{"formula": "CoPtCu", "sg": "I4mm", "case": "(100) surface, 5.3 Å film", "xc": "LDA", "remark": "doubtful: it includes the strain energy of another functional's geometry", "surface energy [J/m2]": 2.35}
{"formula": "tetragonal Zn5SSe2Te2(100) slab", "sg": "I-4m2", "case": "4.1 Å thick", "xc": "HSE", "surface energy [J/m2]": 0.25}
{"formula": "monoclinic K2CdSbH(100) slab", "sg": "P2_1/m", "case": "21.2 Å thick", "xc": "LDA", "surface energy [J/m2]": 0.26}
{"formula": "orthorhombic AuCu5(100) slab", "sg": "Cmmm", "case": "9.2 Å thick", "xc": "WC", "remark": "doubtful: it includes the strain energy of another functional's geometry", "surface energy [J/m2]": 1.68}
{"formula": "trigonal MgCd2STe2(11-20) slab", "sg": "P3m1", "case": "4.4 Å thick", "xc": "PET-MAD-S 1.6+D3(BJ) (machine-learned potential)", "surface energy [J/m2]": 0.36}
{"formula": "BaGaSnH", "sg": "P3m1", "case": "(11-20) surface, 4.5 Å film", "xc": "r²SCAN", "surface energy [J/m2]": 0.69}
{"formula": "orthorhombic TiNi2Cu(100) slab", "sg": "Pmmn", "case": "4.2 Å thick", "xc": "r2SCAN+rVV10", "surface energy [J/m2]": 2.37}
{"formula": "trigonal Zr4Sn2CN(11-20) slab", "sg": "P-3m1", "case": "8.3 Å thick", "xc": "HSE", "remark": "doubtful: it includes the strain energy of another functional's geometry", "surface energy [J/m2]": 1.78}
{"formula": "tetragonal YPdAs2(101) slab", "sg": "P4/nmm", "case": "11.1 Å thick", "xc": "HSE", "remark": "doubtful: it includes the strain energy of another functional's geometry", "surface energy [J/m2]": 0.84}
{"formula": "rhombohedral Sc3Rh4Cu(10-10) slab", "sg": "R-3m", "case": "3.8 Å thick", "xc": "HSE12", "remark": "doubtful: it includes the strain energy of another functional's geometry", "surface energy [J/m2]": 2.00}
{"formula": "tetragonal LaNi4In6(001) slab", "sg": "I-42m", "case": "4.7 Å thick", "xc": "r²SCAN", "surface energy [J/m2]": 1.21}
{"formula": "hexagonal Zr3PtPd2Al3(10-10) slab", "sg": "P-62m", "case": "17.9 Å thick", "xc": "LDA", "remark": "doubtful: it includes the strain energy of another functional's geometry", "surface energy [J/m2]": 2.14}
{"formula": "trigonal MgYAl4(10-10) slab", "sg": "P-3m1", "case": "14.3 Å thick", "xc": "GAM", "remark": "doubtful: it includes the strain energy of another functional's geometry", "surface energy [J/m2]": 1.51}
{"formula": "tetragonal CaMn4Ge6(001) slab", "sg": "I-42m", "case": "8.7 Å thick", "xc": "r²SCAN", "remark": "doubtful", "surface energy [J/m2]": 0.84}
{"formula": "rhombohedral CoCu(11-20) slab", "sg": "R-3m", "case": "7.4 Å thick", "xc": "rev-vdW-DF2", "remark": "doubtful: it includes the strain energy of another functional's geometry", "surface energy [J/m2]": 2.31}
{"formula": "Pt3Sn4", "sg": "C2/m", "case": "(001) surface, 10.8 Å film", "xc": "MS-PBEl", "remark": "doubtful: it includes the strain energy of another functional's geometry", "surface energy [J/m2]": 0.84}
{"formula": "Rb2PdBr4Cl2", "sg": "I4/mmm", "case": "(101) surface, 5.9 Å film", "xc": "r²SCAN", "surface energy [J/m2]": 0.09}
{"formula": "TiPd2", "sg": "I4/mmm", "case": "(001) surface, 17.2 Å film", "xc": "MACE-MPA-0 (machine-learned potential)", "surface energy [J/m2]": 1.40}
{"formula": "orthorhombic AgCu9(110) slab", "sg": "Pmmm", "case": "4.2 Å thick", "xc": "r²SCAN", "surface energy [J/m2]": 1.43}
{"formula": "monoclinic PbSnSTe(010) slab", "sg": "Cm", "case": "4.3 Å thick", "xc": "HISS", "remark": "doubtful: it includes the strain energy of another functional's geometry", "surface energy [J/m2]": 0.14}
{"formula": "monoclinic Sc3SiSe2(010) slab", "sg": "C2/c", "case": "5.7 Å thick", "xc": "PET-OMat-S (machine-learned potential)", "surface energy [J/m2]": 1.40}
{"formula": "C49 ZrSi2(100) slab", "case": "5.5 Å thick", "xc": "r²SCAN", "surface energy [J/m2]": 2.10}
{"formula": "Mn4RhCo3", "sg": "I4/mmm", "case": "(100) surface, 6.1 Å film", "xc": "PET-OMat-S (machine-learned potential)", "surface energy [J/m2]": 2.26}
{"formula": "orthorhombic K2TlBr3(010) slab", "sg": "Immm", "case": "16.3 Å thick", "xc": "PET-OMat-S (machine-learned potential)", "surface energy [J/m2]": 0.08}
{"formula": "hexagonal Y6RuGa2(10-10) slab", "sg": "P-62m", "case": "13.4 Å thick", "xc": "r²SCAN", "surface energy [J/m2]": 1.08}
{"formula": "monoclinic Ca8Mg2Rh(001) slab", "sg": "C2/m", "case": "13.4 Å thick", "xc": "LDA", "remark": "doubtful: it includes the strain energy of another functional's geometry", "surface energy [J/m2]": 0.65}
{"formula": "orthorhombic Sc5TiIn6(001) slab", "sg": "Immm", "case": "6.6 Å thick", "xc": "SOGGA", "remark": "doubtful: it includes the strain energy of another functional's geometry", "surface energy [J/m2]": 1.18}
{"formula": "hexagonal YRh2Sn(10-10) slab", "sg": "P6_3/mmc", "case": "11.5 Å thick", "xc": "GGA-PBEsol", "surface energy [J/m2]": 1.82}
{"formula": "trigonal CsRbCd2P2(11-20) slab", "sg": "P-3m1", "case": "8.8 Å thick", "xc": "GGA-PBEsol", "surface energy [J/m2]": 0.42}
{"formula": "trigonal Ti3TaIn2(10-10) slab", "sg": "P-3m1", "case": "12.1 Å thick", "xc": "HSE", "remark": "doubtful: it includes the strain energy of another functional's geometry", "surface energy [J/m2]": 2.01}
{"formula": "tetragonal Pt8In(001) slab", "sg": "I4/mmm", "case": "7.9 Å thick", "xc": "PET-MAD-S 1.6 (machine-learned potential)", "surface energy [J/m2]": 1.85}
{"formula": "monoclinic Nb5V(010) slab", "sg": "C2/m", "case": "20.4 Å thick", "xc": "HSE12s", "remark": "doubtful: it includes the strain energy of another functional's geometry", "surface energy [J/m2]": 2.14}